First-principles data

At the r2SCAN+rVV10 level, a free-standing (101) film of 6 cation layers cut from anatase (I41/amd) TiO2 (2×1 cell, bare, doped with 2 Gd for Ti and 1 O vacancy per 39 Å² cell, dopants in the second cation layer) (remark: this method missed its lab check) shows a segregation energy referenced to dopants in the middle of the film (negative when segregation is favored) of -0.218 eV per Gd.